When Al<sub>0.67</sub>Sc<sub>0.33</sub>N in the NaCl (B1) structure containing 8.33% zinc and 8.33% titanium on the metal sites (zero pressure, one Al<sub>24</sub>Sc<sub>16</sub>Ti<sub>4</sub>Zn<sub>4</sub>N<sub>48</sub> SQS) is calculated with HSE06 on r²SCAN+rVV10 geometries (remark: not checked against measurements), the valence-band-edge shift from the wurtzite phase, referenced to the anions is 1.06 eV and the ΔCBM vs. wurtzite, anion alignment is -0.69 eV.

When the band of the Mo-Si stretch of Si bonded to Mo and three Si (mixed with the motion of the slab's own bonds; one mode per cell) at the reacting site after the step Si-H* + Mo(NtBu)2(NMe2)2 → Si-Mo(NtBu)2(NMe2)* + HNMe2 on H-passivated Si(100)-2×1 surface made up of H–Si–Si–H dimers (cell area 1.2 nm²) is calculated with PBEsol (remark: not checked against measurements; the product may have lower forms), the IR intensity per cell with the field normal to the surface is 0.0 km/mol.

When perovskite SrZrO<sub>3</sub> with 1 Al substituting for Zr and 1 H interstitial per 8 formula units (lowest-energy configuration found, zero stress, space group P1, pseudocubic axes with a ≤ b ≤ c) is calculated with LDA (remark: not checked against measurements; the cell is polar, so this may be a frozen ferroelectric's response; includes local shifts around the defects), the ionic polarisation (point-charge model, formal valences) is 1.4 μC cm⁻².

When the aqueous oxidation of the Ge-Ge bond of GeH3-GeH3 (a cluster model of germanium) by ClO⁻ (one-step oxidation, [etchant] = 1 M, 3 extra explicit H2O) is calculated with ωB97M-V/C-PCM//B3LYP-D4 (remark: this method missed its lab check), the free energy of the pre-reaction complex with respect to the isolated reactants at 25 °C is 43.2 kJ mol⁻¹, the Gibbs energy of the transition state relative to the separated reactants (2 Ge-O bonds form, Ge-Ge breaks and O-Cl breaks, 25 °C) is 122.3 kJ/mol and the relative Gibbs energy of the post-reaction complex (25 °C, separated reactants as zero) is -303.0 kJ mol⁻¹.

We ran r2SCAN on an O atom (bonded to 1 In and 2 Ga; 3.92 Å from the defect) at an O vacancy (charge +2; the missing O was bonded to 1 In and 2 Ga; nearest metals Ga at 1.7 Å, Ga at 1.8 Å, In at 2.1 Å, Ga at 2.9 Å and Ga at 3.2 Å) in amorphous indium gallium oxide with an atomic In:Ga ratio of 1:1 (remark: such values missed their lab check; a learned potential made the glass; includes a lasting rearrangement of the glass) and found that its ¹⁷O quadrupole coupling constant (C_Q) is 5.49 MHz and its EFG asymmetry parameter η is 0.38.

We ran harmonic transition-state theory on optB88-vdW//rev-vdW-DF2 on the reaction Al(N(CH3)2)(CH3)2* → Al(CH3)2* + N(CH3)2* on Al-terminated D023-ZrAl3(110) (remark: the same calculation in rev-vdW-DF2 missed its lab check on barriers) and found that its log10 k<sub>fwd</sub> (s⁻¹) at 200 °C is 3.3, its log10 k<sub>fwd</sub> (s⁻¹) at 300 °C is 5.1, its log10 k<sub>fwd</sub> (s⁻¹) at 400 °C is 6.4, its log10 of the reverse reaction rate per site in s⁻¹ at unit coverages and 300 °C is 3.8 and its log10 of the reaction probability per incident gas molecule at 300 °C is 0.0.

When the elementary step HCOOH* → COOH* + H* on CO-covered Mo(110) with 10.7 preadsorbed CO per nm² (surface cell area 1.12 nm²) is calculated with RPBE//rev-vdW-DF2 (remark: the barrier may be too high, as the path starts above the reactants' lowest state; the reactant is unbound in this method, so this means little), the activation barrier relative to the adsorbed reactant is 1.15 eV.

When the reaction NiCp(NO)* → Ni(Cp)* + NO* on Al/Ni-terminated NiAl(110) precovered with 4.3 C2H5 per nm² (surface cell area 0.94 nm²) is calculated with harmonic transition-state theory on optB88-vdW//rev-vdW-DF2 (remark: the same calculation in rev-vdW-DF2 missed its lab check on clean surfaces' barriers; the barrier may be too high, as the path starts above the reactants' lowest state; the layer rearranges into a higher form than its reference, and a lower one may exist; may be too fast, as any rise to the separated fragments isn't counted), the log10 of the reactive sticking coefficient at 300 °C, neglecting site blocking by the layer is 0.0.

When the reactant complex of the gas-phase ligand exchange Ti(CH3)2Cp2 + AlH3 → TiH(CH3)2Cp + AlH2Cp (singlet) is calculated with r²SCAN-D4//ωB97X-D3(BJ) (remark: not checked against measurements), the ΔH_298 with respect to the isolated reactants is -48.5 kJ mol⁻¹.

We ran HISS on F on O's site in amorphous InGaZnO4 of low density (5.53 g/cm³) (at an O site originally bonded to Zn at 1.82 Å, Ga at 1.90 Å, In at 2.21 Å, In at 2.49 Å) (remark: a learned potential made the glass; not checked against measurements; one site in one model; one of its charges may have a lower form; includes a lasting rearrangement of the glass) and found that its (1+/1−) thermodynamic transition level below the conduction band edge is -0.04 eV.

We ran HSE06 on Be<sub>Al</sub>–Ge<sub>Al</sub> in wurtzite AlN (lowest-energy configuration for each charge state) (remark: the pair may not be bound; its two charges lie on unlike sites or axes; not checked against measurements) and found that its CTL (0/-2) referenced to the valence band edge, cell volume changed hydrostatically by -1.5% is 5.329 eV, its CTL (0/-2) referenced to the valence band edge, cell volume changed hydrostatically by +1.5% is 5.142 eV, its defect level E(0/-2) − E<sub>v</sub>, (001) biaxial strain of -2% is 5.455 eV, its defect level E(0/-2) − E<sub>v</sub>, (001) biaxial strain of +2% is 4.972 eV, its CTL (0/-2) from the valence band edge at -1% strain, [100] uniaxial loading, most favourable orientation is 5.282 eV and its CTL (0/-2) from the valence band edge at +1% strain, [100] uniaxial loading, most favourable orientation is 5.188 eV.

When the reaction Ru(cod)(CO)3* → Ru(cyclo[CCH2CH2CHCHCH2CH2CH])(CO)3* + H* on Ru(0001) precovered with 7.5 CO per nm² (1.59 nm² cell, cod: 1,5-cyclooctadiene) is calculated with harmonic transition-state theory on r²SCAN+rVV10//rev-vdW-DF2 (remark: the same calculation in rev-vdW-DF2 missed its lab check on clean surfaces' barriers; may be too fast, as any rise to the separated fragments isn't counted), the log10 of the reactive sticking coefficient at 300 °C, neglecting site blocking by the layer is 0.0.